First-principles data

methyl-terminated amorphous SiO2 with residual OH (2.8 Si-CH3 and 1.4 OH per nm²), a model of SiOCH, reaction Hacac → acac* + H* (by O-H scission, opening one of the surface's Si-O bonds; Hacac = acetylacetone (enol)), supercell area 1.45 nm², p_gas = 10 Pa by transition-state theory on ωB97M-V//r²SCAN+rVV10 (remark: r2SCAN+rVV10 missed its lab check on sticking probabilities; a lower path may exist; one patch of a glass that a learned potential made; the slab may have a lower form; with estimated vibrations) → log10 of the rate constant from the adsorbed state in s⁻¹ at 250 °C -4.1
amorphous Si3N4 with 4.3 NH2 and 4.3 NH per nm², reaction Ru(tmm)(CO)3 → Ru(tmm)(CO)2* + CO (Ru(tmm)(CO)3 = tricarbonyl(trimethylenemethane)ruthenium) at a full inhibitor layer of acetylacetone (enol) (bound by Hacac + NH2* → C5H7O2* + NH3; 3.4 per nm²), less one molecule per cell,, 1.16 nm² cell, gas at 10 Pa by transition-state theory on HSE06-D3(BJ)//r²SCAN+rVV10 (remark: not checked against measurements; from a constrained structure, not a true saddle; its edge-sharing tetrahedra may be unusually reactive; one patch of a glass that a learned potential made; the slab has a lower form; with estimated vibrations) → log10 of the rate constant from the adsorbed state in s⁻¹ at 250 °C -5.3
amorphous Al2O3 with 7.2 OH per nm², reaction O-H* + Ru(tmm)(CO)3 → O-Ru(CO)3(tmm·H)* (Ru(tmm)(CO)3 = tricarbonyl(trimethylenemethane)ruthenium) at a full inhibitor layer of butylphosphonic acid (bound by BuPO3H2 + OH* → PC4H10O3* + H2O; 5.4 per nm²), 1.11 nm² cell, gas at 10 Pa by transition-state theory on HSE06-D3(BJ)//r²SCAN+rVV10 (remark: not checked against measurements; a structure isn't fully relaxed; from a constrained structure, not a true saddle; one patch of a glass that a learned potential made; the reference layer relaxed to a lower form; the slab has a lower form; with estimated vibrations) → log10 of the rate constant from the adsorbed state in s⁻¹ at 250 °C -121.6